compound	space group	case	functional	remark	result
Ni2SO	P4/mmm, tetragonal	-	GGA-PBE	doubtful	DOS near E_F (about ±0.2 eV) 0.800 states/eV per atom; average electron speed at the Fermi level 4.723 10⁵ m/s; arithmetic mean of the Voigt and Reuss shear moduli 45.30 GPa; aggregate Young's modulus Y (VRH) 124.3 GPa; C11 219.0 GPa; C12 162.8 GPa
Pt4SeS7	-	nanosheet	GFN1-xTB (tight binding)	-	effective mass of electrons 0.85 m_e
RbCoNiF6	Imma	-	PBE+U	-	maximum local spin moment 3.260 Bohr magnetons
WVSe2Te2	P3m1, trigonal	on the lattice of WMoSe2Te2	DFT-LDA	-	maximum local spin moment 0.596 Bohr magnetons
ZrTi2Cr2N5	R3m, rhombohedral	+3% uniaxial strain along [0001]	GGA-PBE	-	unit-cell parameter a 3.038 Å; cell length c 37.22 Å; crystal density 6.046 g cm⁻³; average nearest-neighbor distance 2.123 Å; minimum first-shell distance around Cr 2.089 Å; d_max from Cr to its first coordination shell 2.119 Å
HfW2TiO8	Pmmm	-2.4% biaxial strain in the (010) plane	LAK	-	theoretical E_g 0.0 eV
ScAlSi2O7	C2	-1.5% biaxial strain in the (100) plane	GGA-PBE	-	d_max from Al to its first coordination shell 1.982 Å; strain perpendicular to the (100) plane 1.272 %
Ba3P	P63/mcm	at 4 GPa	GGA-PBEsol	-	DOS near E_F (about ±0.2 eV) 0.841 states/eV per atom
ZnV2P4O14	P-1, triclinic	-	SevenNet-l3i5 (machine-learned potential)	-	lowest q = 0 optical phonon frequency ν_opt (minus sign if imaginary) -65.38 cm⁻¹
ZrVS4	P-6m2	-1% biaxial strain in the (0001) plane	HSE03	-	maximum local spin moment 1.115 Bohr magnetons
1T-TiSe2	P-3m1, trigonal	-	DFT-LDA	-	DOS near E_F (about ±0.2 eV) 0.327 states/eV per atom; average electron speed at the Fermi level 4.506 10⁵ m/s
CuZn3O4	Pm, monoclinic	-	GGA-PBE	-	crystal density 5.469 g cm⁻³; average nearest-neighbor distance 1.979 Å; unit-cell parameter a 5.331 Å; unit cell dimension b 3.245 Å; cell length c 5.681 Å; cell angle beta (conventional cell) 90.29 deg
InBSb2	P-4m2, tetragonal	-2% biaxial strain in the (001) plane	GGA-PBEsol	-	theoretical E_g 0.0 eV
GeO2	C2/c, monoclinic	+1% biaxial strain in the (001) plane, other dimensions held	PBEsol+D3(BJ)	-	effective mass of electrons 0.56 m_e
Rb2PtC2	P-3m1, trigonal	-	HSEsol	-	theoretical E_g^dir 1.704 eV
CuO2	Fd-3m, cubic	-	GGA-PBE	-	magnetization M 0.3 Bohr magnetons per atom